First-principles data

At the rev-vdW-DF2 level, SiH3SiH2 on Si-terminated CoSi2(111) pre-covered with 3.4 EtCp nm⁻² (surface cell area 1.49 nm²) (remark: the layer has a lower arrangement that the search missed) shows a shortest bond from adsorbate Si to surface Co of 2.27 Å, a shortest bond from adsorbate Si to surface Si of 2.48 Å, a shortest bond from adsorbate H to surface Si of 1.71 Å, a longest Si-H bond length within the adsorbate of 1.72 Å and a Si-Si bond length within the adsorbate of 2.38 Å.

At the rev-vdW-DF2 level, SiH2I on Co/Si-terminated CoSi(100) with 3.4 preadsorbed CO per nm² (surface cell area 1.17 nm²) shows a shortest bond from adsorbate Si to surface Co of 2.23 Å, a shortest bond from adsorbate Si to surface Si of 2.68 Å, a shortest bond from adsorbate H to surface Co of 1.58 Å, a shortest bond from adsorbate I to surface Co of 2.63 Å, a shortest bond from adsorbate I to surface Si of 3.06 Å and a longest Si-H bond length within the adsorbate of 1.75 Å.